| Formula | Space group | Method | Result |
|---|---|---|---|
| CsSrCaO6I | R3, no. 146 | SevenNet-0 (machine-learned potential) | elastic stiffness constant C44 26.29 GPa; maximum phonon frequency at Γ (simulation cell) 651.6 1/cm; mixing energy relative to CsSr2O6I and CsCa2O6I in the R3 structure -9.636 meV atom⁻¹; ν (Hill average) 0.319; longitudinal sound speed in the polycrystalline material 4.649 km/s; transverse acoustic velocity vT in polycrystalline form 2.399 km/s |
| SrYAu2Zn2 | C2/m, no. 12 | SevenNet-l3i5 (machine-learned potential) | elastic stiffness constant C44 11.10 GPa; ν (Hill average) 0.357; longitudinal sound speed in the polycrystalline material 2.947 km/s; transverse acoustic velocity vT in polycrystalline form 1.388 km/s; θD^el 162.3 K |
| CsCaHF2 | P4/mmm | PET-MAD-S 1.6 (machine-learned potential) | elastic stiffness constant C44 22.59 GPa; ν (Hill average) 0.218; longitudinal sound speed in the polycrystalline material 4.602 km/s; transverse acoustic velocity vT in polycrystalline form 2.763 km/s; θD^el 342.6 K |
| V2WSi2 | P4/mbm, no. 127 | PET-OMAD-S (machine-learned potential) | elastic stiffness constant C44 124.0 GPa; ν (Hill average) 0.281; longitudinal sound speed in the polycrystalline material 6.397 km/s; transverse acoustic velocity vT in polycrystalline form 3.528 km/s; θD^el 495.4 K |
| RuIr2Co | I4/mmm | MACE-MPA-0 (machine-learned potential) | elastic stiffness constant C44 226.8 GPa; ν (Hill average) 0.253; longitudinal sound speed in the polycrystalline material 5.939 km/s; transverse acoustic velocity vT in polycrystalline form 3.415 km/s; θD^el 473.9 K |
| HfPdNiAl | P6_3mc, no. 186 | PET-OMat-S (machine-learned potential) | elastic stiffness constant C44 50.82 GPa; ν (Hill average) 0.333; longitudinal sound speed in the polycrystalline material 4.768 km/s; transverse acoustic velocity vT in polycrystalline form 2.387 km/s; θD^el 317.8 K |
| HgZnSe2 | I-42d, no. 122 | PBEsol | elastic stiffness constant C44 28.88 GPa; ν (Hill average) 0.341; longitudinal sound speed in the polycrystalline material 3.501 km/s; transverse acoustic velocity vT in polycrystalline form 1.718 km/s; θD^el 195.6 K |
| Np2NSb | R-3m | MACE-MPA-0 (machine-learned potential) | elastic stiffness constant C44 50.79 GPa; ν (Hill average) 0.365; longitudinal sound speed in the polycrystalline material 3.063 km/s; transverse acoustic velocity vT in polycrystalline form 1.411 km/s; θD^el 173.9 K |